Computed values

Calculations on Li substituting for Mg in SrMg2Rh (space group Cmcm) (1 in 16) with PBEsol yield a density of electronic states g(E) within roughly 0.4 eV on either side of the Fermi level of 0.502 states/eV per atom.
Calculations on Ge-site P (PGe) (next to 2 Ge and 2 Sn) in ordered Sn$_{0.5}$Ge$_{0.5}$ (space group Cm, no. 8) (1 of 18 replaced) with r2SCAN+SOC yield a density of electronic states g(E) within roughly 0.4 eV on either side of the Fermi level of 0.123 states/eV per atom.
Calculations on Ir-site Fe (FeIr) in IrMgP (space group P2$_1$/c, no. 14) (1 of 8 replaced) with r2SCAN+rVV10 yield a density of electronic states g(E) within roughly 0.4 eV on either side of the Fermi level of 0.275 states/eV per atom.
Calculations on substitutional Sc (ScFe) in epsilon-iron (1 of 36 replaced) with r²SCAN yield a density of electronic states g(E) within roughly 0.4 eV on either side of the Fermi level of 0.976 states/eV per atom, a DOS spin polarization near E$_F$ of -69.95 %, a total spin magnetic moment of the cell of 96.29 μ_B and a highest spin magnetic moment among all atomic sites of 2.913 μ_B.
Calculations on Ti-site Nb (NbTi) in Ni$_4$TiZrHfAs$_4$ (space group Pm, no. 6) (1 of 4 replaced) with PBEsol yield a density of electronic states g(E) within roughly 0.4 eV on either side of the Fermi level of 0.427 states/eV per atom.
With PBEsol, we obtain for Zn-site Al (AlZn) in CsCl-type ZnSc (1 of 16 replaced) a density of electronic states g(E) within roughly 0.4 eV on either side of the Fermi level of 0.838 states/eV per atom.
With r2SCAN+D3(BJ)-ATM, we obtain for Pt$_5$Sc$_2$Ge (space group Pbam, no. 55) a density of electronic states g(E) within roughly 0.4 eV on either side of the Fermi level of 0.549 states/eV per atom.
Calculations on a neutral Rh-on-In antisite defect (RhIn) (site 2 of 2) in In$_3$Pt$_{12}$Rh (space group P4/mmm, no. 123) (32-site supercell) with OFR2 yield a density of electronic states g(E) within roughly 0.4 eV on either side of the Fermi level of 1.020 states/eV per atom.
Calculations on Ir$_4$BaGe$_6$ (space group I$\bar{4}$2m, no. 121) with r²SCAN yield a density of electronic states g(E) within roughly 0.4 eV on either side of the Fermi level of 0.224 states/eV per atom.
Calculations on a neutral W-on-Zr antisite defect (WZr) in WZrN$_2$ (space group P$\bar{6}$m2, no. 187) (32-site supercell) with r2SCAN+SOC yield a density of electronic states g(E) within roughly 0.4 eV on either side of the Fermi level of 0.384 states/eV per atom.
With r²SCAN, we obtain for PtY$_6$Te$_3$S$_2$ (space group C2/m, no. 12) a density of electronic states g(E) within roughly 0.4 eV on either side of the Fermi level of 0.422 states/eV per atom.
Calculations on a neutral O vacancy (VO) (5-fold site) in NbCa$_6$O$_8$ (space group Fm$\bar{3}$m, no. 225) (30-site supercell) with r²SCAN yield a density of electronic states g(E) within roughly 0.4 eV on either side of the Fermi level of 0.384 states/eV per atom.